a Nb$_{3}$Pt(110)/Cu(110) stack, lattice match 2 was studied in r2SCAN+rVV10, where its work of separation equals 4.46 J m⁻², its minimum atom–atom distance between film and substrate equals 2.54 Å and its Φ(Nb$_{3}$Pt) − Φ(Cu) equals -0.363 eV. a MnPt(001)/PbZrO$_{3}$(001) stack was studied in r2SCAN+rVV10 (remark: this method failed a lab check: work of separation), where its work of separation equals 1.62 J m⁻². P2/c MgWO4(110) on Cmc21 BaZnF4(010) was studied in r2SCAN+rVV10, where its work of separation equals 0.631 J m⁻², its minimum atom–atom distance between film and substrate equals 1.98 Å and its interface dipole potential step ΔV equals 0.917 eV. Within r2SCAN+rVV10, I4/mcm Mo5Si3(100) on Fd-3m TiW(100) [bcc (100)] is found to have a work of separation of 4.53 J m⁻², a minimum atom–atom distance between film and substrate of 2.36 Å and a Φ(Mo$_{5}$Si$_{3}$) − Φ(TiW) of 0.704 eV. Within r2SCAN+rVV10, P63/mmc Ti2GaC(10-10) on Im-3m W(110), fit 2 is found to have a work of separation of 3.33 J m⁻², a minimum atom–atom distance between film and substrate of 2.37 Å and a Φ(Ti$_{2}$GaC) − Φ(W) of -1.04 eV. Pmc21 AlGaN2(010) [wurtzite (10-10)] on R-3c AlF3(01-12) was studied in r2SCAN+rVV10, where its work of separation equals 0.926 J m⁻², its minimum atom–atom distance between film and substrate equals 1.90 Å and its interface dipole potential step ΔV equals -2.42 eV. Within r2SCAN+rVV10, a KDyS$_{2}$(10$\bar{1}$1)/hexagonal MoTe$_{2}$(0001) stack, lattice match 2 is found to have a work of separation of 0.236 J m⁻², a minimum atom–atom distance between film and substrate of 3.34 Å and an interface dipole potential step ΔV of -0.818 eV. P42/nmc Nb4O5(100) on F-43m ZnSe(110) was studied in r2SCAN+rVV10 (remark: this method failed a lab check: work of separation), where its work of separation equals 1.71 J m⁻². an YNiSb(110)/MoO$_{3}$(100) stack was studied in r2SCAN+rVV10, where its work of separation equals 1.87 J m⁻², its minimum atom–atom distance between film and substrate equals 1.96 Å and its interface dipole potential step ΔV equals -2.68 eV. a GaSb(111)B/hexagonal CdS(0001)A stack was studied in r2SCAN+rVV10, where its work of separation equals 1.67 J m⁻², its minimum atom–atom distance between film and substrate equals 2.48 Å and its interface dipole potential step ΔV equals 0.322 eV. Within r2SCAN+rVV10, a hexagonal Co(10$\bar{1}$0)/Zr$_{5}$Te$_{4}$(110) stack is found to have a work of separation of 2.01 J m⁻², a minimum atom–atom distance between film and substrate of 2.58 Å and a Φ(Co) − Φ(Zr$_{5}$Te$_{4}$) of 1.23 eV. Within r2SCAN+rVV10, F-43m BAs(111)B on P-3m1 Pr2O3(0001) is found to have a work of separation of 1.28 J m⁻², a minimum atom–atom distance between film and substrate of 1.35 Å and an interface dipole potential step ΔV of 1.56 eV.